1. V5W3Pd4 in I4mm, I4mm order with 67% unlike pairs: r2SCAN density of states within about 0.4 eV of the Fermi energy 0.761 states/eV per atom, energy relative to the I4mm ordering with 50% unlike pairs -43.18 meV per atom
2. Mn5Sn6 in Immm, on the lattice of Mn5Ga6: HSE03 density of states within about 0.4 eV of the Fermi energy 0.393 states/eV per atom, spin polarization P close to the Fermi level -39.58 %, largest atomic spin magnetic moment 3.130 μ_B